Calculated properties

## Li₂AlCrO₄ (space group P2/m, monoclinic)
HSE06 results
size of the largest magnetic moment inside any chromium atomic sphere: 2.43 Bohr magnetons

## RbNdSnBr₆ (space group P312, trigonal)
r²SCAN+rVV10 results
heat of formation: -1.65 eV per atom

## BaCa₂LaCu (space group P4/mmm, tetragonal)
r²SCAN results
color coordinate L*: 82
a*: -2
b* value: 7
chroma C*: 8

## In₃Sn (space group I4/mmm, tetragonal)
r²SCAN results
heat of formation: 0.06 eV per atom

## YIrIn₅ (space group P4/mmm, tetragonal)
r²SCAN results
ρλ figure of merit along the worst transport axis: 27.4 ×10⁻¹⁶ Ω m²

## Cs2TlMoBr6 (space group Fm-3m)
r²SCAN+U+rVV10 results
mean atomic volume: 36.9 Å^3/atom

## La₂Ru₂Si (space group C2/c, monoclinic)
r²SCAN results
mean atomic volume: 21.6 Å^3/atom

## Zr₃Ni₂Zn₉ (space group Immm, orthorhombic)
r²SCAN results
average partial charge on zirconium by Bader partitioning: 1.49 e
average partial charge on nickel by Bader partitioning: -0.58 e
average partial charge on zinc by Bader partitioning: -0.37 e

## PrZn3As3 (space group P63/mmc)
r²SCAN results
conduction-band effective mass parallel to the ab plane: 0.37 m₀
electron effective mass along c: 0.65 m₀

## SrRuO₃ (space group P6₃/mmc, hexagonal)
r²SCAN results
ρλ figure of merit along the worst transport axis: 62.6 ×10⁻¹⁶ Ω m²

## Ca₆Al₂O (space group C2/m, monoclinic)
r²SCAN results
number of electrons outside the atoms per formula unit: 0.54

## Nd4N2Te3 (space group Pnma)
r²SCAN+rVV10 results
shear modulus of elasticity: 24.9 GPa
elastic modulus: 65.3 GPa
lateral contraction ratio ν: 0.31
D_calc: 6.69 g/cm³
K: 56.8 GPa
Ranganathan–Ostoja-Starzewski anisotropy index: 0.45

## Nb₂O₃F₃ (space group R3̄m, rhombohedral)
r²SCAN results
heat of formation: -3.14 eV per atom

## MnPt₂Al₄ (space group R3̄m, rhombohedral)
r²SCAN results
calculated Eg (with SOC): 0.00 eV

## PuH₂ (space group Fm3̄m, cubic)
r²SCAN results
nearest-neighbour Pu–H distance: 2.31 Å

## LaCrOSe₂ (space group C2/m, monoclinic)
HSE06 results
calculated minimum direct band gap: 1.01 eV